First-principles data

[r2SCAN] HfZr (P-6m2), (10-13) surface: surface energy = 2.0 J/m2
[r2SCAN] tetragonal Ho2InSe(111) surface (P4/nmm): surface energy = 0.8 J/m2
[HSE06] KPO2NH (R-3): computed least direct gap = 7.18 eV
[r2SCAN] Nd2Co2Ga (Immm): energy of formation = -0.2 eV/atom
[RPBE] AlB2-type NbB2(10-11) surface (P6/mmm): adsorption energy of OH by RPBE = -0.35 eV, adsorption energy of OOH by RPBE = 3.06 eV, adsorption energy of OH less that of OOH by RPBE = -3.404 eV
[an optimally tuned hybrid (PBE-based)] chalcopyrite CdSnP2 (I-42d): tuned share of exact exchange at short range = 20.2 %, spread of the Wannier function that it's tuned on = 3.86 Å²
[the study of adsorption in HSE06 (starting from r²SCAN's structures)] TaAl2 (I41/amd), (116) surface: adsorption energy of H by HSE06 = -0.594 eV
[r²SCAN+D4] Gd2SeBr2 (R-3m): density = 6.42 g/cm³, energy above competing phases = 9 meV/atom, states at Fermi level = 0.28 per eV per atom
[r2SCAN] monoclinic TiSi2O6 (C2/c): density = 3.17 g/cm³, energy above competing phases = 24 meV/atom, cohesive energy = 6.55 eV/atom
[r2SCAN] cubic MnPd7 (Fm-3m): energy of formation = -0.2 eV/atom
[r²SCAN+rVV10] cubic Hg7Cd24RuTe32 (P-43m): density = 6.24 g/cm³, energy above competing phases = 49 meV/atom, cohesive energy = 2.32 eV/atom, states at Fermi level = 0.00 per eV per atom
[HSE06] beta-GaS: computed least direct gap = 2.76 eV; vs measured: smallest direct gap = 2.83 eV (single crystal, 298 K, peak position, possibly excitonic, reflection peak)
[the study of doping limits (r²SCAN, against HSE06's band edges)] triclinic In10Sn6S21 (P1): n-type doping limit below the conduction-band bottom = 0.51 eV, p-type doping limit above the valence-band top = 0.49 eV
[r²SCAN+rVV10] YGaS3 (Cmcm), (010) surface: ionization energy = 7.0 eV
[r2SCAN] cubic Mn3Co4Ge(100) surface (Im-3m): surface energy = 2.1 J/m2
[r2SCAN] tetragonal NbPd6Ag(113) surface (P4/mmm): work function = 4.8 eV